According to PBEsol, I5LiSn2 (C2, #5) has an ε(0) of 29.
According to HSE06, Al3InP2Sb2 (P3m1, #156) (under uniaxial strain of +1% in the [1-100] direction) has an average strain perpendicular to the loading direction of -0.238 %.
At the r2SCAN+D4+SOC level, In2S (Cmcm, #63) shows a DOS near EF (about ±0.2 eV) of 0.199 states/eV per atom.
According to PBEsol, AgCuSeSiTe3Zn (P1, #1) has a direction-averaged hole mass mh (harmonic mean) of 0.162 m0, a VRH shear modulus G of 21.94 GPa, a polycrystalline Young's modulus (Hill) of 58.32 GPa, a max. Γ phonon freq. (computed cell) of 343.6 1/cm, a mixing energy relative to AgCuZnSiSe4 and AgCuZnSiTe4 in the I-4 structure of 9.437 meV/atom and a ν (Hill average) of 0.329.
According to r2SCAN+D3(BJ)-ATM, K2MgGeO4 (I-4) has a ΔEf of -2.2 eV/atom.
At the HSE06 level, CaO6SrTeZn (Cm, #8) shows a frequency of the lowest Γ-point optical mode (negative values denote imaginary frequencies) of 33.05 1/cm.
According to PET-MAD-S 1.6 (machine-learned potential), TlInPbBr2I2 (Cm) has a bulk elastic modulus of 15 GPa.
At the HSE06 level, Ba2Br2CaClSb (P4/mmm, #123) (constrained to the Sr2CaSbBr2Cl lattice) shows a calculated smallest direct gap of 1.149 eV.
At the HSE06 level, CdSTe2Zn2 (I-4m2, #119) ([001] axis strained by +3%, remaining dimensions unchanged) shows a mean nearest-neighbour distance of 2.593 Å, a shortest bond length from Cd to its first coordination sphere of 2.822 Å and a longest center-to-vertex distance in the Cd coordination polyhedron of 2.822 Å.
At the PBEsol level, AuCuGe2Sr (I-4m2, #119) shows a V/N of 20 Å^3/atom.
At the r2SCAN+SOC level, Ga3MoZn3 (R-3m, #166) shows a V/N of 16 Å^3/atom.
According to BEEF-vdW, LuO6PSr2 (Fm-3m, #225) (starting from the R-3 structure) has a relative energy vs. the Fm-3m polymorph of 0.00 meV/atom.
At the HSE06 level, AuCsF4Rb2 (Imm2, #44) shows a me* of 0.74 m0.
According to PET-OMat-S (machine-learned potential), CGe (P42/mnm, #136) has a V/N of 13 Å^3/atom.
At the HSE06 level, MoAs2 (C2/m) (+3% uniaxial strain along [001]) shows a calculated bandgap of 0.0 eV. Experimentally, unstrained MoAs2 (C2/m) has a band gap of 0 eV (a metal, no gap).
At the r2SCAN+D3(BJ) level, K3RbPd2O4 (Cm) (remark: doubtful: it includes the strain energy of another functional's geometry) shows a mixing energy relative to Rb2PdO2 and K2PdO2 in the Immm structure of 5.551 meV/atom.
At the MS-PBEl level, Cu2P2Zr (P-3m1, #164) (under uniaxial strain of +1.5% in the [0001] direction) shows a DOS near EF (about ±0.2 eV) of 0.137 states/eV per atom, a strain energy per atom of 1.358 meV/atom and a uniaxial stress (+ tensile, − compressive) of 2.297 GPa.
At the LDA level, Ba3SiO5 (I4/mcm) shows a calculated smallest direct gap of 3.476 eV.
At the PBEsol level, CaO3Ti (Imma, #74) shows an orientationally averaged electronic relative permittivity εr,∞ of 6.285 and a long-wavelength refractive index n∞ averaged over polarisation directions of 2.507. Experimentally, CaO3Ti (perovskite, Pnma) has an electronic permittivity of 6.3 and a refractive index of 2.3.
According to r2SCAN, Al5GaN4P2 (P3m1, #156) has a V/N of 13 Å^3/atom.
At the HSE06 level, O4PtS (I-4, #82) shows a calculated bandgap of 3.5 eV.
According to PBEsol, Hf2NbIrO8 (Cmm2) has a calculated smallest direct gap of 0.660 eV.
At the r2SCAN level, AgAl3As2Te2 (P-4m2, #115) ((100) plane strained biaxially by +0.8%) (remark: without LO-TO splitting) shows a maximum zone-center phonon frequency (no LO-TO splitting) of 374 1/cm.
At the PBEsol level, InLaO (P4/nmm, #129) shows a unit-cell parameter a of 4.036 Å, a lattice parameter c of 8.473 Å, a density ρ of 6.491 g/cm^3, a mean nearest-neighbour distance of 2.615 Å and a mean nearest-neighbour (NN) distance of lanthanum for a coordination number of 4 of 2.346 Å.
At the r2SCAN level, InSb2Zn2 (P-3m1, #164) shows a V/N of 25 Å^3/atom.
At the HSE06 level, Au8F6Se (R-3, #148) (constrained to the Au8SF6 lattice) (remark: doubtful) shows a calculated smallest direct gap of 1.154 eV.
At the r2SCAN level, AuBaBiSr (F-43m, #216) shows a direction-averaged hole mass mh (harmonic mean) of 0.210 m0, a VRH shear modulus G of 17.18 GPa, a polycrystalline Young's modulus (Hill) of 44.37 GPa, an elastic stiffness constant C11 of 72.81 GPa and an elastic stiffness constant C12 of 16.67 GPa.
According to r2SCAN, Al5PSb4 (Imm2, #44) has a me* of 0.41 m0.
According to HSE06, Ba2Mg2Se3Te (Pm, #6) has a calculated bandgap of 2.5 eV.
According to SevenNet-l3i5 (machine-learned potential), Ca2N2Rh (I4/mmm, #139) has an elastic stiffness constant C44 of 38.42 GPa, a ν (Hill average) of 0.263, a polycrystalline longitudinal sound velocity of 5.571 km s⁻¹, a polycrystalline shear wave velocity of 3.159 km s⁻¹ and a Debye temperature ΘD from the average sound velocity of 414.0 K.
At the HISS level, Ag7Ir (Fm-3m, #225) shows a frequency of the lowest Γ-point optical mode (negative values denote imaginary frequencies) of 75.95 1/cm.
According to HSE06, CNb2O3Zr2 (Cmmm, #65) (constrained to the Zr2Nb2CN3 lattice) has a DOS near EF (about ±0.2 eV) of 0.351 states/eV per atom.